Within r²SCAN, a Zn atom (neighbours O at 1.93, 1.95 and 1.97 Å; H at 1.71 Å; nearest metal Zn at 2.77 Å; 1.71 Å from the defect) at interstitial H (charge -1; as H on metal; nearest metals Zn at 1.7 Å, Zn at 1.7 Å, In at 2.7 Å, In at 3.2 Å and Zn at 3.4 Å) in a-InGaZnO (In:Ga:Zn = 2:1:2) (remark: such values missed their lab check; a learned potential made the glass; usually not the lowest form at this charge) is found to have a quadrupole coupling C_Q of ⁶⁷Zn of 9.9 MHz and a field-gradient asymmetry η of 0.27.
Within LAK on r²SCAN geometries, a Zn atom (bonded to 4 O; to 5 O without the defect; 2.91 Å from the defect) at an O vacancy holding two H (charge +2; as one H on metal and a hydroxyl; the missing O was bonded to 2 In and 2 Zn; nearest metals In at 2.0 Å, In at 2.2 Å, Zn at 2.2 Å, Zn at 2.3 Å and Ga at 3.4 Å) in low-density amorphous InGaZnO4 (5.24 g/cm³) (remark: such values missed their lab check; a learned potential made the glass) is found to have a quadrupole coupling C_Q of ⁶⁷Zn of -24.7 MHz.
A Zn atom (bonded to 4 O; 3.22 Å from the defect) at interstitial H (charge -1; as H on metal; nearest metals Ga at 1.8 Å, In at 1.8 Å, Zn at 2.5 Å, In at 2.8 Å and Ga at 2.8 Å) in a-InGaZnO (In:Ga:Zn = 4:2:3) was studied in HSE06 on r²SCAN geometries (remark: such values missed their lab check; a learned potential made the glass; usually not the lowest form at this charge), where its quadrupole coupling C_Q of ⁶⁷Zn equals -5.5 MHz.
Within LAK on r²SCAN geometries, a Zn atom (bonded to 5 O at 2.03 to 2.36 Å) in a-InGaZnO (In:Ga:Zn = 3:1:2) (defect-free, quenched sample 6) (remark: such values missed their lab check; a learned potential made the glass) is found to have a quadrupole coupling C_Q of ⁶⁷Zn of -11.9 MHz.
Within HSE06 on r²SCAN geometries, a Zn atom (bonded to 4 O at 1.89 to 2.00 Å) in a-InGaZnO (In:Ga:Zn = 5:1:3) (defect-free, quenched sample 1) (remark: such values missed their lab check; a learned potential made the glass) is found to have a quadrupole coupling C_Q of ⁶⁷Zn of 21.6 MHz.
A Zn atom (bonded to 4 O at 1.91 to 2.09 Å) in amorphous In-Zn oxide (In:Zn = 1:1) (defect-free, quenched sample 4) was studied in HSE06 on r²SCAN geometries (remark: such values missed their lab check; a learned potential made the glass), where its quadrupole coupling C_Q of ⁶⁷Zn equals 16.8 MHz.
Within r²SCAN, a Zn atom (bonded to 4 O; 3.75 Å from the defect) at an O vacancy holding one H (charge -1; as H on metal; the missing O was bonded to 2 Ga and 2 Zn; nearest metals Ga at 1.8 Å, Zn at 2.6 Å, Zn at 2.8 Å, Zn at 3.3 Å and Zn at 3.4 Å) in amorphous gallium zinc oxide with an atomic Ga:Zn ratio of 1:2 (remark: such values missed their lab check; a learned potential made the glass; metals trap two of the electrons, and in HSE06 such forms are almost never as stable as charge +1; includes a lasting rearrangement of the glass) is found to have a quadrupole coupling C_Q of ⁶⁷Zn of 18.2 MHz and a field-gradient asymmetry η of 0.80.
A Zn atom (bonded to 3 O; to 4 O without the defect; 2.50 Å from the defect) at an O vacancy holding one H (charge +1; as H on metal; the missing O was bonded to 1 In and 3 Zn; nearest metals Zn at 1.8 Å, In at 2.1 Å, Zn at 2.3 Å, Zn at 2.5 Å and Zn at 3.6 Å) in a-InGaZnO (In:Ga:Zn = 1:1:2) was studied in r²SCAN (remark: such values missed their lab check; a learned potential made the glass), where its quadrupole coupling C_Q of ⁶⁷Zn equals 48.0 MHz and its field-gradient asymmetry η equals 0.48.
Within HSE06 on r²SCAN geometries, a Zn atom (bonded to 4 O; to 5 O without the defect; 2.67 Å from the defect) at an O vacancy holding two H (charge 0; as two H on metals; the missing O was bonded to 2 In, 1 Ga and 1 Zn; nearest metals In at 1.6 Å, Ga at 1.8 Å, Zn at 2.7 Å, In at 3.3 Å and Ga at 3.8 Å) in a-InGaZnO (In:Ga:Zn = 1:3:2) (remark: such values missed their lab check; a learned potential made the glass; the structure isn't a minimum in HSE06; includes a lasting rearrangement of the glass) is found to have a quadrupole coupling C_Q of ⁶⁷Zn of 29.4 MHz.
A Zn atom (bonded to 4 O; 2.90 Å from the defect) at an O vacancy holding one H (charge -1; as H on metal; the missing O was bonded to 1 In and 3 Zn; nearest metals Zn at 1.5 Å, Zn at 2.0 Å, Zn at 2.1 Å, In at 2.1 Å and In at 3.5 Å) in amorphous indium zinc oxide with an atomic In:Zn ratio of 1:3 was studied in r²SCAN (remark: such values missed their lab check; a learned potential made the glass; it may ionize in a larger cell; metals trap two of the electrons, and in HSE06 such forms are almost never as stable as charge +1), where its quadrupole coupling C_Q of ⁶⁷Zn equals 17.1 MHz and its field-gradient asymmetry η equals 0.67.
Within LAK on r²SCAN geometries, a Zn atom (bonded to 4 O at 1.93 to 2.10 Å) in a-InGaZnO (In:Ga:Zn = 2:1:3) (defect-free, quenched sample 2) (remark: such values missed their lab check; a learned potential made the glass; the sign means little, as η is near 1) is found to have a quadrupole coupling C_Q of ⁶⁷Zn of -19.0 MHz.
A Zn atom (bonded to 4 O; 3.34 Å from the defect) at an O vacancy holding one H (charge +1; as H on metal; the missing O was bonded to 1 In, 2 Ga and 1 Zn; nearest metals Ga at 1.8 Å, Zn at 1.9 Å, In at 2.6 Å, Ga at 2.9 Å and Ga at 3.3 Å) in amorphous In-Ga-Zn oxide (In:Ga:Zn = 1:3:6) was studied in HSE06 on r²SCAN geometries (remark: such values missed their lab check; a learned potential made the glass; includes a lasting rearrangement of the glass), where its quadrupole coupling C_Q of ⁶⁷Zn equals 35.7 MHz.